First-principles data

Within the Bethe-Salpeter equation for an X-ray absorption spectrum (on r2SCAN's bands), CsAuCl4 [C2/c] (remark: at one of Cl's 2 sites) is found to have a X-ray absorption cross section at the first maximum of the chlorine K edge from the Bethe–Salpeter equation of 0.19 Mb.